Computed values

BaPdO3 (space group P63cm) | HSE | theoretical band gap: 3.3 eV
BaCaZn2Ga2 (space group P-3m1) | r²SCAN | theoretical band gap: 0.0 eV